Simulation summary

Crystal & Space group & System & Method & Result \\
\hline
LaN5Si3 & P2_12_12_1 & (001) surface, N-terminated, with LaSiN beneath & DFT (r2SCAN) & filled surface states above valence top 0.49 eV; empty surface states below conduction bottom 0.36 eV; tensile surface stress averaged over directions 0.5 N/m \\
Al3LaO6 & C2/c & (110) surface, terminated by 2 O, with Al beneath & DFT (r2SCAN) & filled surface states above valence top 0.57 eV; tensile surface stress averaged over directions 0.2 N/m \\
paraelectric Bi2O9SrTa2 & I4/mmm & (103) surface, terminated by a half layer of SrO2, with TaO3 beneath & DFT (r2SCAN) & filled surface states above valence top 0.12 eV; tensile surface stress averaged over directions 0.0 N/m \\
B2InO6Sc & R-3 & (10-14) surface, terminated by 2 O, with ScInB2O2 beneath & DFT (r2SCAN) & filled surface states above valence top 0.53 eV; empty surface states below conduction bottom 0.41 eV; tensile surface stress averaged over directions 1.6 N/m \\